According to HSE06 on r2SCAN geometries, an O atom (neighbours Ga at 1.92 Å (which has 4 O), Zn at 1.94 Å (4 O), Ga at 2.00 Å (4 O), Ga at 2.18 Å (5 O); 2.53 Å from the defect) at interstitial H (charge 0; as H on metal; nearest metals Zn at 1.8 Å, Zn at 2.1 Å, In at 2.6 Å, Zn at 2.8 Å and In at 3.1 Å) in amorphous InGaZnO4 (cooled at 3 K/ps) (remark: a learned potential made the glass; the structure isn't a minimum in HSE06; this form is never the stable one in HSE06) has a s-projected atomic spin population (PAW sphere) of 0.003 electrons and a p contribution to the atom's net spin in its projector augmented-wave (PAW) sphere of 0.048 electrons.